First-principles data

| crystal | system | functional | remark | result |
|---|---|---|---|---|
| amorphous Ga-Zn oxide (Ga:Zn = 1:2) | O atom (bonded to 1 Ga and 2 Zn; 3.57 Å from the defect) at interstitial H (charge +1; as a hydroxyl; nearest metals Zn at 2.4 Å, Zn at 2.5 Å, Zn at 2.6 Å, Zn at 3.2 Å and Zn at 3.2 Å) | HSE06 on r²SCAN geometries | such values missed their lab check; a learned potential made the glass | ¹⁷O QCC (C_Q) -3.62 MHz |
| amorphous GaZnO_x (Ga/Zn = 1/1) | O atom (bonded to 2 Ga and 1 Zn at 1.88 to 1.92 Å), undefected host, quenched structure no. 6 | DFT-r2SCAN | such values missed their lab check; a learned potential made the glass | ¹⁷O QCC (C_Q) 3.66 MHz; asymmetry η_Q of the quadrupole coupling tensor 0.43 |
| amorphous In-Ga-Zn oxide (In:Ga:Zn = 1:1:2) | O atom (bonded to 1 In and 2 Ga at 1.85 to 2.24 Å), defect-free, quenched sample 7 | DFT-r2SCAN | such values missed their lab check; a learned potential made the glass | ¹⁷O QCC (C_Q) 4.36 MHz; asymmetry η_Q of the quadrupole coupling tensor 0.72 |
| amorphous InZnO_x (In/Zn = 1/5) | O atom (bonded to 4 Zn at 1.88 to 2.03 Å), undefected host, quenched structure no. 4 | DFT-r2SCAN | such values missed their lab check; a learned potential made the glass | ¹⁷O QCC (C_Q) -1.51 MHz; asymmetry η_Q of the quadrupole coupling tensor 0.71 |
| amorphous InGaO_x (In/Ga = 1/5) | O atom (bonded to 3 Ga; 2.83 Å from the defect) at an O vacancy with one H 2.9 Å away (charge -1; as H on metal; the missing O was bonded to 4 Ga; the metals nearest to the vacant site are Ga at 1.4 Å, Ga at 1.5 Å, Ga at 2.4 Å, Ga at 3.5 Å and Ga at 3.8 Å) | LAK on r²SCAN geometries | such values missed their lab check; a learned potential made the glass; metals trap two of the electrons, and in HSE06 such forms are almost never as stable as charge +1 | ¹⁷O QCC (C_Q) 5.34 MHz |
| amorphous InZnO_x (In/Zn = 1/2) | O atom (bonded to 1 In and 3 Zn; 2.96 Å from the defect) at an O vacancy holding one H (charge +1; as H on metal; the missing O was bonded to 2 In and 1 Zn; nearest metals Zn at 1.8 Å, In at 2.0 Å, In at 2.3 Å, In at 3.2 Å and Zn at 3.5 Å) | HSE06 on r²SCAN geometries | such values missed their lab check; a learned potential made the glass | ¹⁷O QCC (C_Q) 3.06 MHz |
| amorphous GaZnO_x (Ga/Zn = 5/1) | O atom (bonded to 3 Ga at 1.89 to 1.96 Å) (the lower in coupling of 2 such), undefected host, quenched structure no. 4 | DFT-r2SCAN | such values missed their lab check; a learned potential made the glass | ¹⁷O QCC (C_Q) 4.07 MHz; asymmetry η_Q of the quadrupole coupling tensor 0.12 |
| amorphous In-Ga-Zn oxide (In:Ga:Zn = 2:1:1) | O atom (bonded to 1 In, 1 Ga and 1 Zn; 3.35 Å from the defect) at interstitial H (charge +1; as a hydroxyl; nearest metals Ga at 2.4 Å, Ga at 2.6 Å, Ga at 2.8 Å, In at 3.1 Å and Zn at 3.1 Å) | HSE06 on r²SCAN geometries | such values missed their lab check; a learned potential made the glass | ¹⁷O QCC (C_Q) 4.46 MHz |
| amorphous InZnO_x (In/Zn = 5/1) | O atom (bonded to 3 In and 1 Zn; 2.11 Å from the defect) at interstitial H (charge +1; as a hydroxyl; nearest metals Zn at 2.3 Å, Zn at 2.3 Å, In at 2.5 Å, In at 2.6 Å and In at 2.7 Å) | LAK on r²SCAN geometries | such values missed their lab check; a learned potential made the glass | ¹⁷O QCC (C_Q) 1.84 MHz |
| a-In–Ga–Zn–O with cation ratio In:Ga:Zn = 2:3:1 | O atom (bonded to 2 Ga and 1 Zn; 2.65 Å from the defect) at an O vacancy (charge +2; the missing O was bonded to 1 In and 2 Ga; nearest metals Ga at 1.9 Å, In at 2.0 Å, Ga at 2.2 Å, In at 2.9 Å and Ga at 3.6 Å) | LAK on r²SCAN geometries | such values missed their lab check; a learned potential made the glass; includes a lasting rearrangement of the glass | ¹⁷O QCC (C_Q) 5.41 MHz |
| low-density amorphous InGaZnO4 (4.75 g/cm³) | O atom (bonded to 3 Ga; 2.75 Å from the defect) at an O vacancy (charge 0; the missing O was bonded to 2 In and 1 Ga; nearest metals In at 1.5 Å, Ga at 1.7 Å, Zn at 2.5 Å, In at 2.7 Å and Ga at 3.0 Å) | HSE06 on r²SCAN geometries | such values missed their lab check; a learned potential made the glass; includes a lasting rearrangement of the glass | ¹⁷O QCC (C_Q) 5.57 MHz |
| a-In–Ga–Zn–O with cation ratio In:Ga:Zn = 2:1:3 | O atom (bonded to 4 Zn; 2.91 Å from the defect) at an O vacancy (charge 0; the missing O was bonded to 1 In, 1 Ga and 2 Zn; nearest metals Zn at 1.6 Å, Zn at 1.6 Å, In at 2.0 Å, Ga at 2.3 Å and Zn at 3.3 Å) | LAK on r²SCAN geometries | such values missed their lab check; a learned potential made the glass | ¹⁷O QCC (C_Q) -2.11 MHz |